Calculated properties

- WCoB in Pnma, #62: r2SCAN Co–B nearest-neighbor distance 2.08 Å, W–B nearest-neighbor distance 2.36 Å
- TiCo3P2 in C2/m, #12: r2SCAN calculated energy band gap 0.00 eV